Compound	Space group	Method	ΔH_f [eV/atom]
cubic F3PbRb	-	DFT-r2SCAN	-2.65
GeLiMn2	P4/nmm	DFT-r2SCAN	-0.17
CoF6LiRb2	R-3m	r²SCAN+U	-2.79
Mg4NiS5	R-3m	DFT-r2SCAN	-1.40